Simulation summary

[TASK] N_O-H complex near the amorphous Al2O3/bixbyite In2O3(001) interface, distance to interface 1: 7.2 Å, bixbyite In2O3 side (remark: one site in one model; a metastable level in HSE06; the passivant doesn't stay bonded at the defect; a nearby site is lower; a lower state of another sort isn't counted; includes a wider rearrangement of the stack; an unsure charge correction; its depth differs with its charge; the same calculation in HSE06 missed its lab check): transition level above valence band of bixbyite In2O3 (+5/+4) = 0.28 eV